Simulation summary

A Ga atom (neighbours O at 1.82, 1.82 and 1.88 Å; nearest metal In at 3.14 Å; 1.74 Å from the defect) with the most spin in its sphere at an O vacancy (charge +1; the missing O was bonded to 2 In and 1 Ga; nearest metals Ga at 1.7 Å, In at 2.3 Å, In at 2.3 Å, Ga at 3.3 Å and Zn at 3.3 Å) in reduced-density amorphous InGaZnO4 (ρ = 4.75 g cm⁻³) was studied in HSE06 on r2SCAN geometries (remark: a learned potential made the glass; this form is never the stable one in HSE06), where its s-orbital spin population in the atom's PAW sphere equals 0.105 electrons, its p-projected spin density integrated over the atomic PAW sphere equals 0.087 electrons and its d contribution to the atomic spin moment inside the PAW sphere equals 0.008 electrons.
A Ga atom (neighbours O at 1.84, 1.85, 1.86 and 1.92 Å; nearest metal Zn at 2.82 Å; 4.86 Å from the defect) at an O vacancy holding one H (charge 0; as H on metal; the missing O was bonded to 1 Ga and 3 Zn; nearest metals Zn at 1.4 Å, Ga at 1.8 Å, Ga at 3.2 Å, Zn at 3.4 Å and Ga at 3.6 Å) in amorphous phase of In-Ga-Zn-O with 1:3:2 cation stoichiometry was studied in DFT (r2SCAN) (remark: a learned potential made the glass; this form is never the stable one in HSE06), where its s-orbital spin population in the atom's PAW sphere equals 0.004 electrons, its p-projected spin density integrated over the atomic PAW sphere equals 0.004 electrons and its d contribution to the atomic spin moment inside the PAW sphere equals 0.001 electrons.
Within DFT (r2SCAN), an H atom (neighbours Ga at 1.64 Å (which has 3 O), Ga at 2.05 Å (3 O); nearest O at 2.56 and 2.73 Å) at an O vacancy holding one H (charge 0; as H on metal; the missing O was bonded to 3 Ga; nearest metals Ga at 1.8 Å, Ga at 2.2 Å, Ga at 2.2 Å, Ga at 3.0 Å and Ga at 3.2 Å) in non-crystalline Ga2O3 (remark: a learned potential made the glass; this form is never the stable one in HSE06) is found to have a s-orbital spin population in the atom's PAW sphere of 0.000 electrons.
Within DFT (r2SCAN), an In atom (neighbours O at 2.13, 2.14, 2.23, 2.23, 2.25 and 2.43 Å; nearest metal Zn at 3.29 Å; 3.11 Å from the defect) at interstitial H (charge 0; as H on metal; nearest metals Ga at 1.8 Å, Zn at 2.6 Å, Zn at 2.7 Å, Ga at 2.7 Å and In at 3.1 Å) in amorphous phase of In-Ga-Zn-O with 5:1:6 cation stoichiometry (remark: a learned potential made the glass; this form is never the stable one in HSE06) is found to have a s-orbital spin population in the atom's PAW sphere of -0.002 electrons, a p-projected spin density integrated over the atomic PAW sphere of -0.002 electrons and a d contribution to the atomic spin moment inside the PAW sphere of 0.000 electrons.
An O atom (neighbours Ga at 1.88 Å (which has 4 O), In at 2.03 Å (4 O), In at 2.19 Å (5 O); 2.25 Å from the defect) at an O vacancy (charge +1; the missing O was bonded to 3 In and 1 Ga; nearest metals In at 1.9 Å, In at 2.1 Å, Ga at 2.4 Å, In at 2.6 Å and In at 3.8 Å) in a-InGaO (In:Ga = 1:1) was studied in DFT (r2SCAN) (remark: a learned potential made the glass; this form is never the stable one in HSE06), where its s-orbital spin population in the atom's PAW sphere equals 0.006 electrons and its p-projected spin density integrated over the atomic PAW sphere equals 0.047 electrons.
An H atom (neighbours Zn at 1.70 Å (which has 3 O), In at 2.04 Å (4 O); nearest O at 2.66 and 2.71 Å) at an O vacancy holding one H (charge 0; as H on metal; the missing O was bonded to 1 In, 1 Ga and 1 Zn; nearest metals Ga at 1.7 Å, In at 1.8 Å, Zn at 2.1 Å, Ga at 3.5 Å and Zn at 3.6 Å) in amorphous phase of In-Ga-Zn-O with 1:4:1 cation stoichiometry was studied in DFT (r2SCAN) (remark: a learned potential made the glass; it may ionize in a larger cell; this form is never the stable one in HSE06), where its s-orbital spin population in the atom's PAW sphere equals 0.076 electrons.
Within LAK on r2SCAN geometries, a Ga atom (neighbours O at 1.85, 1.91 and 1.93 Å; nearest metal Zn at 2.96 Å; 1.78 Å from the defect) with the most spin in its sphere at an O vacancy (charge +1; the missing O was bonded to 1 In and 2 Ga; nearest metals Ga at 1.8 Å, Ga at 2.3 Å, In at 3.3 Å, In at 3.3 Å and Ga at 3.5 Å) in amorphous phase of In-Ga-Zn-O with 1:2:1 cation stoichiometry (remark: a learned potential made the glass; this form is never the stable one in HSE06) is found to have a s-orbital spin population in the atom's PAW sphere of 0.185 electrons, a p-projected spin density integrated over the atomic PAW sphere of 0.129 electrons and a d contribution to the atomic spin moment inside the PAW sphere of -0.005 electrons.
Within LAK on r2SCAN geometries, an O atom (neighbours Ga at 1.83 Å (which has 3 O), Zn at 2.01 Å (4 O), In at 2.23 Å (6 O), Zn at 2.50 Å (5 O); 2.92 Å from the defect) at an O vacancy (charge +1; the missing O was bonded to 1 Ga and 2 Zn; nearest metals Ga at 1.9 Å, Zn at 2.1 Å, Zn at 2.5 Å, Zn at 3.2 Å and Ga at 3.3 Å) in amorphous phase of In-Ga-Zn-O with 1:1:2 cation stoichiometry (remark: a learned potential made the glass; this form is never the stable one in HSE06) is found to have a s-orbital spin population in the atom's PAW sphere of 0.005 electrons and a p-projected spin density integrated over the atomic PAW sphere of 0.053 electrons.